Formula; Symmetry; Functional; σ_abs/V for a small spherical nanoparticle in water at λ = 400–700 nm [μm²/μm³]; σ_abs/V for a small spherical nanoparticle in water at λ = 700–1350 nm [μm²/μm³]
Sr2Ir2Ga; C2/c; DFT (r2SCAN); 15; 6.1
Sr2AgO2F2; I4/mmm, tetragonal; DFT (r2SCAN); 6.0; 38
InZrTe2; P-3m1, trigonal; r2SCAN+rVV10; 14; 6.2
SrCaAu2Bi2; P-3m1, trigonal; r2SCAN+rVV10; 14; 2.2
La2Pd4CuAl3; P-4m2; DFT (r2SCAN); 28; 5.1
PtAl3; Cmcm, orthorhombic; DFT (r2SCAN); 12; 4.1
Pt2BiTe; P-6m2, hexagonal; DFT (r2SCAN); 19; 3.3
La6P2NSe3; C2/m; r2SCAN+rVV10; 7.4; 23